First-principles data

r2SCAN+rVV10 run on isolated Ir adatom on Pt(111) under 3% biaxial tensile strain (remark: this method missed its lab check on metal adatoms; functionals disagree on its spin; the slab's magnetism may be an artefact) finished: Ead, free-atom reference (negative for exothermic adsorption) = -5.647 eV